When Ge_{Hf} in ordered Hf0.5Zr0.5O2 (#7) (polar orthorhombic phase, Hf and Zr in alternate (001) planes, charge +1, spin 1/2, about C1 symmetry, nucleus: O with 2 Hf at 2.01 to 2.24 Å and 1 Zr at 2.15 Å, 2.76 Å from the atom with the most spin) is calculated with PBEsol on HSE06 geometries, the ¹⁷O Fermi contact term is -5.42 MHz, the anisotropic part b of the ¹⁷O hyperfine interaction (A∥ = a_iso + 2b) is -10.7 MHz, the ¹⁷O NQCC is 1.46 MHz and the net spin within the atom's Voronoi cell is 0.068 electrons. When Al on Si's site next to Al on Si's site in alpha-quartz SiO2 (P3221) (charge -1, spin 1/2, about C1 symmetry, nucleus: O with 1 Si at 1.58 Å and 1 Al at 1.71 Å, 2.67 Å from the atom with the most spin) is calculated with r2SCAN on HSE06 geometries (remark: in a test radical the isotropic part was over 25% off the all-electron value), the ¹⁷O Fermi contact term is -15.4 MHz and the anisotropic part b of the ¹⁷O hyperfine interaction (A∥ = a_iso + 2b) is -11.4 MHz. We ran r2SCAN on HSE06 geometries on Fe on Zr's site in monoclinic ZrO2 (P21/c) (charge -1, spin 5/2, about C1 symmetry, nucleus: O with 3 Zr at 2.14 to 2.30 Å and 1 Fe at 2.17 Å, 2.17 Å from the atom with the most spin) (remark: in a test radical the isotropic part was over 25% off the all-electron value) and found that its ¹⁷O Fermi contact term is -9.64 MHz and its anisotropic part b of the ¹⁷O hyperfine interaction (A∥ = a_iso + 2b) is -2.24 MHz. We ran r2SCAN on HSE06 geometries on the C_{Al}-V_{Al} associate in corundum (alumina) (charge +2, spin 2, about C1 symmetry, nucleus: O with 4 Al at 1.86 to 2.06 Å, 2.41 Å from the atom with the most spin) (remark: the ground state is unsure; in a test radical the isotropic part was over 25% off the all-electron value) and found that its ¹⁷O Fermi contact term is -8.32 MHz and its anisotropic part b of the ¹⁷O hyperfine interaction (A∥ = a_iso + 2b) is -7.56 MHz. When the F_{O}-F_{i} associate in monoclinic hafnium oxide (#14) (charge -1, spin 1/2, on the O site with 3 Hf at a mean 2.08 Å, about C1 symmetry, nucleus: O with 4 Hf at 2.13 to 2.23 Å, 2.23 Å from the atom with the most spin) is calculated with r2SCAN on HSE06 geometries (remark: in a test radical the isotropic part was over 25% off the all-electron value), the ¹⁷O Fermi contact term is -7.84 MHz and the anisotropic part b of the ¹⁷O hyperfine interaction (A∥ = a_iso + 2b) is -4.05 MHz. We ran HSE06 on Cr_{Zn} in wurtzite zinc oxide (#186) (charge +2, spin 1, about C3v symmetry, nucleus: O with 4 Zn at 1.94 to 1.99 Å, 3.79 Å from the atom with the most spin, mean of 6 alike) and found that its ¹⁷O Fermi contact term is -0.48 MHz, its anisotropic part b of the ¹⁷O hyperfine interaction (A∥ = a_iso + 2b) is -0.21 MHz, its ¹⁷O NQCC is 0.32 MHz, its quadrupolar asymmetry parameter η_Q is 0.59, its net spin within the atom's Voronoi cell is 0.001 electrons and its p contribution to the site's PAW-sphere spin magnetisation is 0.001 electrons. When interstitial N in β-Ga2O3 (C2/m) (charge 0, spin 1/2, about C1 symmetry, nucleus: O with 3 Ga at 1.83 to 1.94 Å, 2.88 Å from the atom with the most spin) is calculated with PBEsol on HSE06 geometries, the ¹⁷O Fermi contact term is -5.92 MHz, the anisotropic part b of the ¹⁷O hyperfine interaction (A∥ = a_iso + 2b) is -2.66 MHz, the ¹⁷O NQCC is 5.44 MHz and the net spin within the atom's Voronoi cell is 0.017 electrons. We ran r2SCAN on HSE06 geometries on Ni on In's site in bixbyite In2O3 (Ia-3) (charge -1, spin 1, on the In site with 6 O at a mean 2.18 Å, about S6 symmetry, nucleus: O with 3 In at 2.11 to 2.19 Å and 1 Ni at 2.15 Å, 2.15 Å from the atom with the most spin, mean of 6 alike) (remark: in a test radical the isotropic part was over 25% off the all-electron value) and found that its ¹⁷O Fermi contact term is -20.0 MHz and its anisotropic part b of the ¹⁷O hyperfine interaction (A∥ = a_iso + 2b) is -4.29 MHz. We ran DD-PBE0 on HSE06 geometries on interstitial H next to interstitial H in rutile TiO2 (P42/mnm) (charge 0, spin 1, about C1 symmetry, nucleus: O with 3 Ti at 1.87 to 2.02 Å, 2.02 Å from the atom with the most spin, mean of 2 alike) and found that its ¹⁷O Fermi contact term is 2.72 MHz, its anisotropic part b of the ¹⁷O hyperfine interaction (A∥ = a_iso + 2b) is -1.34 MHz and its net spin within the atom's Voronoi cell is 0.014 electrons. We ran HSE06 on the H_{i}-H_{i} associate in zircon-type hafnium silicate (charge -1, spin 1/2, about C2 symmetry, nucleus: O with 1 Si at 1.64 Å and 2 Hf at 2.12 to 2.31 Å, 1.98 Å from the atom with the most spin, mean of 2 alike) (remark: this charge is never the stable one) and found that its ¹⁷O Fermi contact term is -24.7 MHz, its anisotropic part b of the ¹⁷O hyperfine interaction (A∥ = a_iso + 2b) is -8.66 MHz, its net spin within the atom's Voronoi cell is 0.047 electrons, its net s-electron spin within the atom's projector augmented-wave sphere is 0.003 electrons and its p contribution to the site's PAW-sphere spin magnetisation is 0.040 electrons. When F_{O} in alpha-quartz germanium dioxide (#152) (charge 0, spin 1/2, about C1 symmetry, nucleus: O with 2 Ge at 1.73 to 1.74 Å, 4.14 Å from the atom with the most spin) is calculated with PBEsol on HSE06 geometries (remark: this charge is never the stable one), the ¹⁷O Fermi contact term is -6.91 MHz, the anisotropic part b of the ¹⁷O hyperfine interaction (A∥ = a_iso + 2b) is -1.43 MHz, the ¹⁷O NQCC is -6.96 MHz and the net spin within the atom's Voronoi cell is 0.009 electrons. When the Li_{Zn}-N_{O} associate in IGZO (#10) (Ga and Zn ordered in rows, charge +1, spin 1/2, on the O site with 2 Ga and 2 Zn at a mean 2.03 Å, about C1 symmetry, nucleus: O with 2 Ga at 1.89 to 1.90 Å, 1 Li at 2.00 Å and 1 Zn at 2.21 Å, 3.35 Å from the atom with the most spin) is calculated with PBEsol on HSE06 geometries (remark: this charge is never the stable one), the ¹⁷O Fermi contact term is -7.94 MHz, the anisotropic part b of the ¹⁷O hyperfine interaction (A∥ = a_iso + 2b) is -4.33 MHz, the ¹⁷O NQCC is 4.32 MHz and the net spin within the atom's Voronoi cell is 0.027 electrons.